ruthenium diselenide (RuSe2) [Pnnm] was studied in r²SCAN, where its density equals 7.80 g/cm^3, its energy relative to competing phases equals 13 meV atom⁻¹ and its cohesion energy equals 4.30 eV per atom. When RuSe2 (Pa-3) is measured, the cohesive energy is 4.59 eV per atom (heats of formation). When RuSe2 (pyrite, Pa-3) is measured, the density is 8.25 g/cm³.
Ta11Cr4 [P42/mnm] was studied in r²SCAN, where its density equals 14.45 g/cm^3, its energy relative to competing phases equals 70 meV atom⁻¹, its cohesion energy equals 6.70 eV per atom and its density of states at the Fermi level equals 0.63 per eV per atom.
LaAuZnAs2 [Cm] was studied in r2SCAN+rVV10, where its density equals 8.23 g/cm^3, its energy relative to competing phases equals 42 meV atom⁻¹ and its cohesion energy equals 3.98 eV per atom.
Ba4Sn4O11 [Amm2] was studied in r²SCAN, where its density equals 6.88 g/cm^3, its energy relative to competing phases equals 60 meV atom⁻¹ and its cohesion energy equals 5.10 eV per atom.
Within r2SCAN+rVV10, V5Se4S4 [C2/m] is found to have a density of 4.85 g/cm^3, an energy relative to competing phases of 6 meV atom⁻¹ and a cohesion energy of 4.78 eV per atom.
LuIn2 [Cmmm] was studied in r²SCAN, where its density equals 9.31 g/cm^3, its energy relative to competing phases equals -13 meV atom⁻¹, its cohesion energy equals 3.52 eV per atom and its density of states at the Fermi level equals 0.40 per eV per atom.
lanthanum orthoantimonate (LaSbO4) [P21/c] was studied in r2SCAN+rVV10, where its density equals 6.18 g/cm^3, its energy relative to competing phases equals -35 meV atom⁻¹ and its cohesion energy equals 5.70 eV per atom.
Within r²SCAN, Hf2Au [I4/mmm] is found to have a density of 15.19 g/cm^3, an energy relative to competing phases of -66 meV atom⁻¹, a cohesion energy of 5.88 eV per atom and a density of states at the Fermi level of 0.28 per eV per atom.